Simulation summary

PBEsol+DMFT run on monoclinic HfMoZr4N6 in Pm, monoclinic, [001] axis strained uniaxially by +1.2% finished: largest paramagnetic-state d-shell local moment at long times = 0.185 μB, maximum short-time (τ = 0) d-shell moment = 1.633 μB, m*/m_band = 1.073
r²SCAN+D3(BJ) run on C22H8NiO6S12 in P21/c finished: theoretical direct gap Eg,dir = 0.611 eV
r²SCAN-L run on trigonal Zr2N2Te in P-3m1, trigonal finished: density of states within about 0.2 eV of the Fermi energy = 0.115 states/eV per atom
r2SCAN meta-GGA run on tetragonal MnFe2Ga in P4/mmm, tetragonal (remark: doubtful) finished: formation energy from the elements = -0.12 eV/atom
DFT (PBEsol) run on cubic KSbF6 in Fm-3m, cubic, [001] axis strained uniaxially by +1% finished: electron band mass = 1.12 m₀
LAK run on Rb2ZrClBr5 in I4mm finished: median optical transition energy = 8.246 eV
r2SCAN meta-GGA run on tetragonal TiNi2Pd2Cu3 in P4mm, tetragonal, lattice parameters set to MnNi2Pd2Cu3 values finished: density of states within about 0.2 eV of the Fermi energy = 0.288 states/eV per atom
r2SCAN meta-GGA run on orthorhombic Pd3Cu3Au2 in Cmmm, orthorhombic finished: density of states within about 0.2 eV of the Fermi energy = 0.405 states/eV per atom
LAK run on La2GeBr2 in P-3m1, +2.25% shear strain between [1-100] and [11-20] (remark: doubtful) finished: electron band mass = 0.36 m₀
vdW-DF2 run on Ge3SiC4 in Pm (remark: doubtful: it includes the strain energy of another functional's geometry) finished: formation energy from the elements = 0.92 eV/atom
r2SCAN meta-GGA run on monoclinic ordered Sc2Te0.5Se2.5 in C2, monoclinic (remark: doubtful) finished: electron band mass = 1.24 m₀
r2SCAN meta-GGA run on Zr4Cd in C2/m finished: density = 6.957 g cm⁻³, ⟨dNN⟩ = 3.079 Å, cell length a = 10.97 Å, b-axis length = 3.276 Å, cell length c = 7.789 Å, β angle of the conventional unit cell = 125.5 °
PET-MAD-S 1.6 (machine-learned potential) run on rhombohedral CaAu4P2 in R-3m, rhombohedral finished: formation energy from the elements = -0.29 eV/atom
BEEF-vdW run on Heusler UNi2In, biaxial ε∥ = +3.6%, (001) plane finished: minimum optical phonon frequency ω_min at the Γ point (imaginary modes negative) = 12.98 1/cm
DFT (PBEsol) run on trigonal Hg3Zn3SSe5 in P3m1, trigonal (remark: without LO-TO splitting) finished: highest phonon wavenumber at q = 0 (without LO–TO splitting) = 275 1/cm
SevenNet-0 (machine-learned potential) run on cubic Ni2CoPb in F-43m, cubic finished: minimum optical phonon frequency ω_min at the Γ point (imaginary modes negative) = 109.6 1/cm